First-principles data

Task: estimate the HSE06 hybrid DFT result for an O vacancy in a stack of monoclinic HfO2(001) between TiN(111) electrodes (2.1 Å from the electrode's outer plane at interface 1, at a site bonded to 2 Hf + 1 Ti, 6.3×10¹³ per cm²) (remark: one site in one model; far spins add noise; not checked against measurements).
Answer: formation energy at the electrode's Fermi level (against O2 molecules) 5.67 eV, scavenging energy to move this site's O into the electrode (negative if favourable) (on an inner site of the electrode's N, which is pushed towards the interface or into it) 5.86 eV, scavenging energy to move this site's O into the electrode (negative if favourable) (in a vacancy of N that the electrode already has) 1.35 eV and energy to move this site's O to the nearer interface (negative if favourable) 0.61 eV